First-principles data

HSE06+D3 gives A15 Nb₃Al a spin magnetic moment of Nb of 0.00 μB.